Compound & Symmetry & Case & Theory & Remark & Result & experiment \\
\hline
Ta2MoSi6 & C222 & - & MACE-MPA-0 (machine-learned potential) & - & B0 264 GPa & - \\
indium phosphide (InP) & - & ε_biax = -2% in the (001) plane & WC & - & conduction-band effective mass 0.03 m_0 & unstrained InP (F-43m): electron mass = 0.077 m_e (at Γ) \\
rhombohedral Al5PAs4 & R3m & - & PET-MAD-S 1.6 (machine-learned potential) & - & mean atomic volume 22.4 Å3/atom & - \\
cubic BaSrHfSnO6 & F-43m & under uniaxial strain of +1.5% in the [110] direction & PET-OMat-S (machine-learned potential) & - & mean atomic volume 14.5 Å3/atom & - \\
trigonal CdHgTe2 & P3m1 & at 2 GPa & DFT-PBE & without LO-TO splitting & maximum zone-center phonon frequency (no LO-TO splitting) 151 cm-1 & - \\
Co3Pd & Imm2 & spins alternating (100) planes & DFT-PBE & - & magnetization M 0.00 μ_B/atom & - \\
Sn4C3Ge & Amm2 & - & rev-vdW-DF2 & - & lowest zone-center optical phonon frequency (negative if imaginary) 49.39 cm-1 & - \\
PtPd3Ge4 & Pm & -1% biaxial strain in the (001) plane & DFT-PBE & - & N(E) within ~0.2 eV of EF 0.328 states/eV per atom; strain-induced change in total energy 1.713 meV per atom; average in-plane stress (σxx + σyy)/2 (tensile > 0) -1.540 GPa & - \\